Calculated properties

Q: What does r2SCAN on r2SCAN+rVV10 geometries give for one Ar atom in hydrogenated amorphous silicon, with 10% H (modelled as H12Si108) (at one cell's bottleneck, in a ring of 11 Si atoms, centred 2.18 Å from the nearest atom of the undisturbed glass, closest contact Ar to Si 2.61 Å) (remark: not checked against measurements; a learned potential made the glass)?
A: The activation energy for permeation, from the gas phase to the top of the easiest path through the glass is 5.52 eV and the migration barrier from the lowest-energy site to the highest saddle point on the most favorable path through the glass is 5.22 eV.

Q: What does HSE06 give for the boron–silicon complex (B<sub>N</sub>–Si<sub>B</sub>) in h-boron nitride (at the measured lattice, charge 0, spin 1/2, about Cs symmetry, nucleus: N with 2 B at 1.43 to 1.45 Å and 1 Si at 1.66 Å, 3.01 Å from the atom with the most spin, mean of 2 alike)?
A: The a<sub>iso</sub>(¹⁴N) is 0.40 MHz, the ¹⁴N dipolar HFCC A<sub>dip</sub> (A∥ = A<sub>iso</sub> + 2A_dip) is 0.76 MHz, the ¹⁴N quadrupole coupling constant e²qQ/h is -0.87 MHz, the quadrupole asymmetry parameter is 0.58, the Voronoi spin population of the atom is 0.010 electrons and the p-orbital spin population in the atom's PAW sphere is 0.006 electrons.

Task: estimate the HSE06 result for a zinc-for-lanthanum substitution in hexagonal lanthanum oxide (space group P-3m1, #164) (charge -2, spin 1/2, about Cs symmetry, nucleus: O with 4 La at 2.35 to 2.41 Å, 3.75 Å from the atom with the most spin) (remark: this charge is never the stable one).
Answer: p-orbital spin population in the atom's PAW sphere 0.016 electrons

Task: estimate the r²SCAN result for an In atom (bonded to 6 O; 3.60 Å from the defect) at an O vacancy holding one H (charge +1; as H on metal; the missing O was bonded to 3 In and 1 Ga; nearest metals In at 2.1 Å, In at 2.1 Å, Ga at 2.4 Å, In at 2.6 Å and In at 3.6 Å) in amorphous In-Ga-O with In:Ga = 3:1 (remark: not checked against measurements; a learned potential made the glass; without the cell's charged background, about 0.2 eV higher per unit of positive charge; with the core hole its sign may differ).
Answer: initial-state In 1s core-level binding energy shift relative to the In average in the defect-free film 0.03 eV and initial-state In 1s core-level binding energy shift relative to the same atom in the defect-free structure -0.02 eV

Task: estimate the LAK on r2SCAN geometries result for an O atom (bonded to 4 In and 1 Zn at 2.08 to 2.42 Å) in amorphous In-Zn-O with In:Zn = 2:1 (pristine, quenched model 5) (remark: such values missed their lab check; a learned potential made the glass).
Answer: nuclear quadrupole coupling constant C_Q of ¹⁷O 2.40 MHz

Q: What does rev-vdW-DF2 on r2SCAN+rVV10 geometries give for the reaction Si-C + CH3OH → Si-OCH3 + H-C of one molecule with one Si-C bond in amorphous Si<sub>42</sub>C<sub>10</sub>O<sub>64</sub> cell representing H-free SiOC with 9 at.% C (one typical bond, r(Si–C) = 1.95 Å, CN(attacked Si) = 2 O + 2 C, CN(leaving C) = 4 Si, θ at C = 96°, 103°, 127° relative to the bond) (remark: barely checked against measurements; the glass is a bond-switching model; probably about 0.2 eV too low, to judge by coupled cluster on molecules)?
A: The transition state energy E<sub>TS</sub> (referenced to the free gas and pristine glass) is 1.98 eV and the barrier height from the molecule's lowest-energy configuration adjacent to the bond is 2.57 eV.

Task: estimate the r2SCAN on r2SCAN+rVV10 geometries result for a Si atom (in a molecule with no bond to the surface; bonded to O and 3 C) of intact adsorbed SiMe3(OMe) on Ru(0001) surface with a 1/4 ML p(2×2) oxygen adlayer in hcp hollow sites (adsorption density 0.99 nm⁻²) (remark: the hole is probably overscreened in this small cell).
Answer: Bader charge on core-ionised Si, counting the hole's positive charge 2.17 e and gain in QTAIM electron population of the adsorbate due to the core hole (exaggerates the charge transfer) 0.32

Q: What does HSE06 give for interstitial aluminum in alpha-bismuth telluride (chemical potentials referenced to the elemental phases) (remark: a lower state may be missing; not checked against measurements)?
A: The formation energy with the Fermi level at midgap is -0.17 eV.

Task: estimate the r²SCAN result for an O atom (bonded to 1 Ga and 2 Zn; 2.39 Å from the defect) at interstitial H (charge -1; as a hydroxyl; nearest metals Ga at 2.5 Å, Zn at 2.6 Å, Ga at 2.7 Å, Zn at 2.7 Å and Zn at 2.7 Å) in amorphous Ga-Zn oxide (Ga:Zn = 1:2) (remark: such values missed their lab check; a learned potential made the glass; metals trap two of the electrons, and in HSE06 such forms are almost never as stable as charge +1).
Answer: nuclear quadrupole coupling constant C_Q of ¹⁷O 4.35 MHz and η (EFG) 0.70

Task: estimate the one-shot HSE06 on r2SCAN+rVV10 orbitals and geometries result for a free-standing (101) film of 6 cation layers cut from tetragonal (P42/nmc) Hf0.5Zr0.5O2 (indexed on a 3.6 × 3.6 × 5.2 Å cell, Hf and Zr in alternate planes, with 2 H2O taken up on each face, doped with 1 Ti for Hf per 45 Å² cell, dopants in the second cation layer at the face with the higher vacuum level before doping) (remark: not checked against measurements; sensitive to the arrangement of H; the k-mesh can miss a band edge).
Answer: IP (face with the higher vacuum level prior to doping) 7.82 eV, ionization potential, face with the lower vacuum level before doping 7.55 eV, EA on the side with the higher vacuum level before dopant incorporation 2.34 eV, χ at the face whose vacuum level was lower before doping 2.07 eV and calculated electronic band gap (counting any surface states) 5.47 eV

Task: estimate the rev-vdW-DF2 result for the decomposition of surface-bound SiH<sub>3</sub>Cl to surface-bound SiH<sub>3</sub> and Cl on Si-terminated Mo<sub>3</sub>Si(110) bearing an Cl precoverage of 8.9 per nm² (lateral cell area: 1.35 nm²) (remark: this method missed its lab check on clean surfaces' barriers; the saddle has no imaginary mode on a rigid slab; the layer rearranges into a higher form than its reference, and a lower one may exist; DFT didn't follow the whole path).
Answer: activation energy from the adsorbed reactant 2.66 eV and apparent activation energy relative to the gas-phase reactant 2.42 eV

Q: What does r2SCAN molecular dynamics give for the recoil ejection of ZrBr3 from the surface of monoclinic ZrO<sub>2</sub>(-111), initially bare, with O replaced by 2 Br at 6.8 per nm² (whole ZrBr<sub>3</sub> group kicked along the outward surface normal, 3 Zr–Br bonds to the surface, group's Zr atom 2.12 Å below the topmost atom, 1.33 nm² cell, 0 K) (remark: not checked against measurements; may be off, as the trajectory didn't conserve energy well; the threshold for a recoil of one of its atoms alone could be quite different)?
A: The threshold kick energy for the Zr to escape as ZrBr<sub>4</sub> is 2.26 eV.

Q: What does ωB97M-V//ωB97X-D3(BJ) give for the gas-phase reaction Mo(cyclo[CH2CHCHCHCHCHCH])(CO)2 + Si(OH)3(Si(OH)3) → Mo(cyclo[CH2CHCHCHCHCHCH])(Si(OH)3)2(CO)2 (second reactant: a molecular model of an oxygen vacancy, which is an Si-Si bond; surface modeled: silica) (remark: not checked against measurements)?
A: The enthalpy of reaction at 298 K is -171.8 kJ/mol, the Gibbs free energy of the products relative to the reactants at 100 °C and 1 bar is -86.1 kJ/mol, the Gibbs free energy of the products relative to the reactants at 200 °C and 1 bar is -63.1 kJ/mol, the Gibbs free energy of the products relative to the reactants at 300 °C and 1 bar is -40.3 kJ/mol and the Gibbs free energy of the products relative to the reactants at 400 °C and 1 bar is -17.6 kJ/mol.

Task: estimate the harmonic transition-state theory on r2SCAN+rVV10//rev-vdW-DF2 result for the reaction Rh(EtCp)(chd)* → Rh(cyclo[C(CHCH3)CHCHCHCH])(chd)* + H* on Rh(111) precovered with 5.7 NH per nm² (1.57 nm² cell, chd: 1,3-cyclohexadiene) (remark: the same calculation in rev-vdW-DF2 missed its lab check on clean surfaces' barriers; the barrier may be too high, as the path starts above the reactants' lowest state; the slab's lower magnetic state isn't used; may be too fast, as any rise to the separated fragments isn't counted).
Answer: log10(k<sub>f</sub>/s⁻¹) at 200 °C 4.1, log10(k<sub>f</sub>/s⁻¹) at 300 °C 5.7 and log10(k<sub>f</sub>/s⁻¹) at 400 °C 6.8

Q: What does HSE06 on r2SCAN geometries give for a Ga atom (neighbours O at 1.87, 1.88, 1.91, 1.94 and 2.30 Å; nearest metal Zn at 2.98 Å; 2.84 Å from the defect) at interstitial H (charge +1; as a hydroxyl; nearest metals Ga at 2.3 Å, In at 2.5 Å, In at 2.5 Å, Ga at 2.6 Å and Ga at 2.8 Å) in a-InGaZnO (In:Ga:Zn = 1:4:1) (remark: such values missed their lab check; a learned potential made the glass)?
A: The NQCC C_Q for Ga-71 is -18.9 MHz and the η (EFG) is 0.35.

Q: What does DD-r2SCAN give for the boron–carbon complex (B<sub>Si</sub>–C<sub>i</sub>) in silicon (Si) (N↑ − N↓ equivalent to 0 μB at q = +1 and 1 μB at q = 0)?
A: The ΔQ (+1/0) is 5.87 amu^½ Å and the maximum atomic displacement between charge states +1 and 0 is 0.71 Å.

Task: estimate the HSE06 result for the fluorine–silicon complex (F<sub>O</sub>–Si<sub>Hf</sub>) in o-hafnium oxide (space group Pca2<sub>1</sub>, #29) (charge 0, spin 1/2, on the O site with 3 Hf at a mean 2.10 Å, about C1 symmetry, nucleus: F with 2 Hf at 2.07 to 2.17 Å, part of the defect, 2.63 Å from the atom with the most spin) (remark: this charge is never the stable one; the electron may be partly the host's own; in a test radical the isotropic part was over 25% off the all-electron value).
Answer: isotropic ¹⁹F hyperfine coupling constant 241 MHz and anisotropic ¹⁹F hyperfine constant b (A∥ = a + 2b) 29.2 MHz

Q: What does ωB97M-V/C-PCM//B3LYP-D4 give for the aqueous oxidation of the Si-Si bond of Si(OSiH3)(SiH3)2-SiH3 (a cluster model of silicon under its native oxide) by HO2⁻ (3 further explicit waters, etchant at 1 mol/L, multistep oxidation) (remark: this method missed its lab check; the change with temperature is unreliable)?
A: The per-bond log10 TST rate (rate in s⁻¹) for 1 M etchant at T = 80 °C is 8.5.

Q: What does r2SCAN+rVV10//rev-vdW-DF2 give for Si<sub>2</sub>H<sub>6</sub> on Ni/Si-terminated NiSi(111) with 2.6 preadsorbed PF<sub>3</sub> per nm² (lateral cell area: 1.16 nm²) (remark: the same calculation in rev-vdW-DF2 missed its lab check on clean surfaces)?
A: The adsorption energy (negative values indicate binding) is -0.42 eV.

Q: What does r²SCAN give for an additional Cl atom in a-Mo<sub>2</sub>C (one model cell, minimum-energy site, neighbouring Mo atoms at 2.35, 2.40, 2.42, 2.47 and 2.52 Å) (remark: a most stable site has a host atom moved to another place, and a lower one may have been missed; a learned potential made the glass)?
A: The chlorine vibrational wavenumber in the fixed host (lowest of three modes) is 240 cm-1, the Cl local vibrational mode (LVM) frequency (middle of three, fixed host) is 347 cm-1 and the vibration frequency of the stiffest of the three chlorine modes in a static host is 374 cm-1.

Q: What does rev-vdW-DF2 give for the band of the Mo-Cl stretch of Cl bonded to Mo (one mode per cell) at the reacting site after the step MoO2Cl2 → MoO2Cl* + Cl* on bare Ir(111) (1.0 nm² cell) (remark: the product may have lower forms)?
A: The ⟨d⟩ of the stretching bonds is 2.261 Å.

Q: What does r2SCAN+rVV10 give for the band of the symmetric C-H stretch of CH2 bonded to C and O (3 modes per cell) at the reacting site after the step O-H* + Hf(OEt)4 → O-Hf(OEt)3* + EtOH on α-cristobalite SiO<sub>2</sub>(101) with a single-silanol density of 4.9 nm⁻² (A<sub>cell</sub> = 1.6 nm²) (remark: the product may have lower forms)?
A: The ⟨d⟩ of the stretching bonds is 1.098 Å and the longitudinal Cartesian force constant between the bonded atoms is 28.3 eV/Å².

Task: estimate the rev-vdW-DF2 result for the elementary step Hf(NH)F4* → Hf(NH)F3* + F* at the Hf/N-terminated (100) surface of HfN.
Answer: r(Hf···F) of the scissile bond in the transition structure 3.73 Å, modulus of the imaginary harmonic frequency of the transition structure on a rigid slab 79 cm-1, net Bader charge of the adsorbate at the transition state -1.69 e and E<sub>ZPE</sub>(TS) − E<sub>ZPE</sub>(IS) -0.02 eV

Task: estimate the transition-state theory on HSE06-D3(BJ)//r2SCAN+rVV10 result for the ligand transfer F* + TiBr4 → Br* + TiFBr3, which hands Br to a top Zn atom (originally bonded to 4 F and 1 O) on fluorinated w-ZnO(10-10) (11.9 F/nm²) (A = 1.34 nm² per surface cell) (remark: r2SCAN+rVV10 missed its lab check on barriers; a higher saddle may lie on the way; a ligand has nearly transferred in the adsorbed state; a lower path may exist; the barrier may be largely the molecule's release from another site; the surface is metastable, as it has a lower form).
Answer: log10 k<sub>ads</sub>→TS (s⁻¹) at 150 °C, adsorbed state as reactant 3.8, log10 k<sub>ads</sub>→TS (s⁻¹) at 250 °C, adsorbed state as reactant 5.8 and log10 k<sub>ads</sub>→TS (s⁻¹) at 350 °C, adsorbed state as reactant 7.1

Q: What does HSE06 on r2SCAN+rVV10 geometries give for AlN (wurtzite), Ga content 4.17% and Gd content 4.17% of cation sites (cell relaxed to zero stress, single Al<sub>44</sub>Ga<sub>2</sub>Gd<sub>2</sub>N<sub>48</sub> SQS, lowest-energy polarization inversion path found with no imposed uniformity, 48 f.u.) (remark: 4f levels left out)?
A: The calculated electronic band gap (at the transition state) is 4.60 eV.

Q: What does HSE06 on r2SCAN geometries give for an O atom (bonded to 2 In and 2 Ga; 3.22 Å from the defect) at an O vacancy (charge 0; the missing O was bonded to 3 Ga; nearest metals Ga at 1.5 Å, In at 2.2 Å, Ga at 2.8 Å, Ga at 2.9 Å and Ga at 3.4 Å) in amorphous In-Ga-O with In:Ga = 1:2 (remark: such values missed their lab check; a learned potential made the glass)?
A: The nuclear quadrupole coupling constant C_Q of ¹⁷O is 1.72 MHz.

Task: estimate the HISS result for an O vacancy in amorphous In-Mg-Zn oxide (In:Mg:Zn = 3:1:2) (Fermi level at the conduction band minimum, against ½O2) (remark: a learned potential made the glass; not checked against measurements; some of its traps are shallow in r2SCAN, and may ionise in a larger cell).
Answer: std. dev. of formation energy over sites, q = 0 0.48 eV

Q: What does LAK on r2SCAN geometries give for a Ga atom (bonded to 4 O; 3.84 Å from the defect) at an O vacancy holding one H (charge -1; as H on metal; the missing O was bonded to 1 In and 2 Ga; nearest metals Ga at 1.7 Å, Ga at 1.9 Å, In at 1.9 Å, In at 3.2 Å and In at 3.3 Å) in amorphous In-Ga-O with In:Ga = 2:1 (remark: such values missed their lab check; a learned potential made the glass; it may ionize in a larger cell; metals trap two of the electrons, and in HSE06 such forms are almost never as stable as charge +1)?
A: The NQCC C_Q for Ga-71 is 30.8 MHz.

Q: What does optB88-vdW//rev-vdW-DF2 give for the Mo(PF<sub>3</sub>) adsorbate on a Mo/Si-terminated (110) slab of tetragonal MoSi<sub>2</sub> (remark: the same calculation in rev-vdW-DF2 missed its lab check; a ligand is bound by another atom than usual)?
A: The formation energy (reference phases: Mo(s), HF(g), PH<sub>3</sub>(g), H<sub>2</sub>(g)) is -1.52 eV.

Task: estimate the HSE06 result for a tellurium-for-oxygen substitution in α-alumina (net spin moment: 1 μB for charge +3, 0 μB for charge +2, metastable defect configuration for charge +2) (remark: one charge is never the lowest (negative U)).
Answer: (3+/2+) triple donor level above the valence band 3.59 eV and (3+/2+) triple donor level below the conduction band 4.53 eV

Q: What does transition-state theory on r2SCAN+rVV10 give for the etch step (*C)Si(OH)3 + H2O(g) → *CH + Si(OH)4(g) (H2O breaking the last Si-C back bond; once the site has reacted with 2 H2O) on hydrogen-terminated 4H-SiC(0001) with one Si-H bond per top-layer Si atom (0.98 nm² slab model) (remark: this method missed its lab check on barriers; on the hexagonally stacked one of this polytype's two terraces)?
A: The log10 of the elementary-step rate per free surface site in s⁻¹ from the gas at p = 1 Torr and T = 25 °C is -15.7, the log10 of the elementary-step rate per free surface site in s⁻¹ from the gas at p = 1 Torr and T = 250 °C is -8.1, the log10 of the elementary-step rate per free surface site in s⁻¹ from the gas at p = 1 Torr and T = 600 °C is -3.9, the log10 of the elementary-step rate constant in s⁻¹ from the adsorbed state at T = 25 °C is -14.0, the log10 of the elementary-step rate constant in s⁻¹ from the adsorbed state at T = 250 °C is -2.7 and the log10 of the elementary-step rate constant in s⁻¹ from the adsorbed state at T = 600 °C is 3.3.

Q: What does ωB97X-D3(BJ) give for the abstraction reaction In(CH<sub>3</sub>)<sub>3</sub> + CF<sub>3</sub> → In(CH<sub>2</sub>)(CH<sub>3</sub>)<sub>2</sub> + CHF<sub>3</sub> in the gas phase?
A: The Hirshfeld charge q(In) in the first product is 0.58 e, the length of the newly formed C–H bond in the second product is 1.10 Å, the Mayer's bond order for the new carbon-hydrogen bond in the second-listed product is 0.99 and the Hirshfeld charge on C in the second product is 0.21 e.